Q: What does r²SCAN and r²SCAN+rVV10 give for PdO2F2 (#2)?
A: The highest polar LO phonon frequency is 1171 1/cm.

Task: estimate the r²SCAN+U and HSE06 result for Ga4FeMgO8 (#8).
Answer: highest polar LO phonon frequency 720 1/cm

Task: estimate the r²SCAN and r²SCAN+rVV10 result for Pd3P2Se6S2 (#164).
Answer: highest polar LO phonon frequency 729 1/cm

Q: What does r²SCAN give for NaHSO4·H2O (Cc)?
A: The highest polar LO phonon frequency is 3632 1/cm.

Q: What does r²SCAN and r²SCAN+rVV10 give for K2P3 (#70)?
A: The highest polar LO phonon frequency is 517 1/cm.

Task: estimate the r²SCAN result for Ba3Si6O9N4 (#143).
Answer: highest polar LO phonon frequency 1105 1/cm

Task: estimate the r²SCAN result for Sn2PtRuNb2 (#122).
Answer: highest polar LO phonon frequency 267 1/cm

Q: What does r²SCAN and HSE06 give for PtGdSb (#216)?
A: The highest polar LO phonon frequency is 153 1/cm.